Computed values

Formula & Space group & Theory & Remark & Formation energy referenced to the I4/mmm phases of YCu$_{4}$Zn$_{2}$ and YAg$_{4}$Zn$_{2}$ [meV/atom] \\
\hline
YCu$_{3}$AgZn$_{2}$ intermetallic & Fmm2 & AM05 & doubtful: it includes the strain energy of another functional's geometry & 19.14 \\